r2SCAN meta-GGA predicts that the bcc Mo(110) / 4 atomic planes of CsCl-type NiAl(110) / bcc Mo(110) junction (films in order from the bottom, supercell of 6/4/6 surface cells, strained ≤ 3.1% to match, close-packed rows of each film at 16° then 16° to those of the film below) (remark: an idealized interface) has an areal Bader charge density of the bottom Mo of -0.6 e/nm², an electrons lost per unit area by the NiAl (Bader analysis, negative if gained) of 1.2 e/nm² and an areal Bader charge density of the top Mo of -0.6 e/nm².